r²SCAN predicts that ZnAgCoMoVSi (space group P1, #1) has an E<sub>f</sub> of -0.23 eV per atom. HSE06 gives VCu<sub>2</sub>O<sub>5</sub> (space group Pnnm, #58) an E<sub>f</sub> of -1.31 eV per atom. r2SCAN+rVV10 gives TaSc<sub>2</sub>FeS<sub>6</sub> (space group C2/m, #12) an E<sub>f</sub> of -1.54 eV per atom. r2SCAN+rVV10 predicts that WRuO<sub>4</sub> (space group P-42<sub>1</sub>m, #113) has an E<sub>f</sub> of -1.81 eV per atom. r2SCAN+rVV10 predicts that HfMn<sub>2</sub>Se<sub>4</sub> (space group P2/m, #10) has an E<sub>f</sub> of -1.16 eV per atom. r²SCAN predicts that AuMnSi<sub>2</sub> (space group Pmm2, #25) has an E<sub>f</sub> of -0.13 eV per atom. r²SCAN gives In (space group Cmce) (no spin) an E<sub>f</sub> of -0.02 eV per atom. r2SCAN+U gives V<sub>3</sub>O<sub>4</sub> (space group I4<sub>1</sub>/amd, #141) an E<sub>f</sub> of -2.41 eV per atom. r2SCAN+rVV10 predicts that WCu<sub>3</sub>Se<sub>5</sub> (space group P3, #143) has an E<sub>f</sub> of -0.30 eV per atom. r2SCAN+rVV10 predicts that SnBi<sub>2</sub>S<sub>5</sub> (space group P2<sub>1</sub>/m, #11) has an E<sub>f</sub> of -0.43 eV per atom. r2SCAN+rVV10 gives RhC<sub>2</sub>O<sub>5</sub> (space group P1, #1) an E<sub>f</sub> of -1.14 eV per atom. r²SCAN gives La<sub>2</sub>Sr<sub>3</sub>Sb<sub>4</sub> (space group Pc, #7) an E<sub>f</sub> of -1.37 eV per atom. r2SCAN+rVV10 gives Ti<sub>2</sub>BiO<sub>6</sub> (space group P-1, #2) an E<sub>f</sub> of -2.63 eV per atom. r2SCAN+U+rVV10 gives CuFeC<sub>2</sub>O<sub>6</sub> (space group C2, #5) an E<sub>f</sub> of -1.34 eV per atom. r2SCAN+rVV10 predicts that CrAlPtSe<sub>4</sub> (space group P-4m2, #115) has an E<sub>f</sub> of -0.48 eV per atom. r²SCAN predicts that NiCuF<sub>7</sub> (space group P-1, #2) has an E<sub>f</sub> of -1.56 eV per atom. r2SCAN+U gives VRu<sub>2</sub>O<sub>6</sub> (space group Pc, #7) an E<sub>f</sub> of -1.68 eV per atom. r²SCAN gives Be<sub>2</sub>Co<sub>3</sub>V (space group Cmcm, #63) an E<sub>f</sub> of -0.23 eV per atom. r2SCAN+rVV10 predicts that Cu<sub>3</sub>BiO<sub>4</sub> (space group Pmmn, #59) has an E<sub>f</sub> of -0.84 eV per atom. r2SCAN+U predicts that CaLaW2O7 (space group C2/c) has an E<sub>f</sub> of -2.82 eV per atom. r2SCAN+rVV10 gives Ag3GaI4 (space group P63mc) an E<sub>f</sub> of -0.20 eV per atom. r2SCAN+rVV10 gives Bi<sub>2</sub>Au<sub>4</sub>S (space group Cmmm, #65) an E<sub>f</sub> of -0.08 eV per atom. r²SCAN predicts that Sc<sub>6</sub>O<sub>5</sub> (space group Cmmm, #65) has an E<sub>f</sub> of -2.85 eV per atom. r2SCAN+rVV10 gives SbB<sub>2</sub>O<sub>3</sub>F<sub>3</sub> (space group Cm, #8) an E<sub>f</sub> of -2.50 eV per atom.